According to r2SCAN, monoclinic Hf0.5Zr0.5O2, space group P21/c (epitaxial constraint: polar phase (101), biaxial strain -1%, orientation of lowest energy for this phase, 1 SQS, Hf16Zr16O64) (remark: not checked against measurements; the monoclinic phase is strongly distorted) has a shortest edge of the pseudocubic cell of 5.000 Å, a middle edge of the pseudocubic cell of 5.186 Å and a longest edge of the pseudocubic cell of 5.515 Å. At the r²SCAN+rVV10 level, Hf0.5Zr0.5O2 in the antipolar Pbca phase with V substituting on 12.5% of cation sites and cation vacancies on 3.12% of cation sites compensating the charge (0 GPa, Zr14Hf13V4O64 quasirandom supercell, single configuration) (remark: not checked against measurements) shows a shortest edge of the pseudocubic cell of 4.958 Å, a middle edge of the pseudocubic cell of 5.057 Å and a longest edge of the pseudocubic cell of 5.214 Å. At the r²SCAN+rVV10 level, monoclinic (P21/c) ZrO2 with Al on 3.12% of the cation sites, Sc on 3.12% of the cation sites and compensating vacancies on 1.56% of the O sites (stress-free, one quasi-random Zr30AlScO63 cell) (remark: not checked against measurements) shows a shortest edge of the pseudocubic cell of 5.131 Å, a middle edge of the pseudocubic cell of 5.211 Å and a longest edge of the pseudocubic cell of 5.276 Å. According to r²SCAN+rVV10, non-ferroelectric orthorhombic HfO2 with Pbcn symmetry (pinned to the (001) surface mesh of the polar phase at -2% biaxial strain, own lowest-energy film orientation) (remark: not checked against measurements) has a shortest edge of the pseudocubic cell of 4.918 Å, a middle edge of the pseudocubic cell of 5.126 Å and a longest edge of the pseudocubic cell of 5.727 Å. At the r²SCAN+rVV10 level, Hf0.5Zr0.5O2 (Pbcn, SG 60) with tellurium at 12.5% of cation sites (0 GPa, Hf14Zr14Te4O64 quasirandom supercell, single configuration) (remark: not checked against measurements) shows a shortest edge of the pseudocubic cell of 5.046 Å, a middle edge of the pseudocubic cell of 5.197 Å and a longest edge of the pseudocubic cell of 5.582 Å. According to PBEsol, P42/nmc tetragonal HfO2, La on 6.25% of cation sites, compensating O vacancies on 1.56% of O sites (epitaxial constraint: polar phase (111), biaxial strain +2%, orientation of lowest energy for this phase, 1 SQS, Hf30La2O63) (remark: not checked against measurements; the tetragonal cell is distorted, and is tetragonal only on average) has a shortest edge of the pseudocubic cell of 5.118 Å, a middle edge of the pseudocubic cell of 5.141 Å and a longest edge of the pseudocubic cell of 5.210 Å. At the r²SCAN+rVV10 level, tetragonal ZrO2:Ce (P42/nmc, Ce at 12.5% of cations) (epitaxial constraint: polar phase (111), biaxial strain -2%, orientation of lowest energy for this phase, 1 SQS, Zr28Ce4O64) (remark: not checked against measurements) shows a shortest edge of the pseudocubic cell of 5.107 Å, a middle edge of the pseudocubic cell of 5.113 Å and a longest edge of the pseudocubic cell of 5.235 Å. According to r2SCAN, monoclinic (P21/c) ZrO2 with Sc on 12.5% of the cation sites and Ta on 12.5% of the cation sites (stress-free, one quasi-random Zr24Sc4Ta4O64 cell) (remark: not checked against measurements) has a shortest edge of the pseudocubic cell of 5.120 Å, a middle edge of the pseudocubic cell of 5.192 Å and a longest edge of the pseudocubic cell of 5.301 Å. At the PBEsol level, P42/nmc tetragonal Hf0.5Zr0.5O2, Be on 3.12% of cation sites, compensating O vacancies on 1.56% of O sites (epitaxial constraint: polar phase (001), biaxial strain +2%, orientation of lowest energy for this phase, 1 SQS, Zr16Hf15BeO63) (remark: not checked against measurements; the tetragonal cell is distorted, and is tetragonal only on average) shows a shortest edge of the pseudocubic cell of 5.110 Å, a middle edge of the pseudocubic cell of 5.133 Å and a longest edge of the pseudocubic cell of 5.342 Å. At the PBEsol level, tetragonal (P42/nmc) Hf0.5Zr0.5O2 with B on 6.25% of the cation sites and compensating vacancies on 1.56% of the O sites (stress-free, one quasi-random Hf15Zr15B2O63 cell) (remark: not checked against measurements; the tetragonal cell is distorted, and is tetragonal only on average) shows a shortest edge of the pseudocubic cell of 5.072 Å, a middle edge of the pseudocubic cell of 5.073 Å and a longest edge of the pseudocubic cell of 5.148 Å. At the PBEsol level, the P21/c monoclinic phase of HfO2 with Al dopants on 12.5% of cation sites and Nb co-dopants on 12.5% (0 GPa, Hf24Al4Nb4O64 quasirandom supercell, single configuration) (remark: not checked against measurements) shows a shortest edge of the pseudocubic cell of 5.035 Å, a middle edge of the pseudocubic cell of 5.074 Å and a longest edge of the pseudocubic cell of 5.266 Å. At the r²SCAN+rVV10 level, tetragonal HfO2:Ti (P42/nmc, Ti at 3.12% of cations) (0 GPa, Hf31TiO64 quasirandom supercell, single configuration) (remark: not checked against measurements) shows a shortest edge of the pseudocubic cell of 5.042 Å, a middle edge of the pseudocubic cell of 5.042 Å and a longest edge of the pseudocubic cell of 5.176 Å.